YSc2N3 (P-3m1)
functional: MACE-MPA-0+D3(BJ) (machine-learned potential)
ΔH_f: -2.00 eV per atom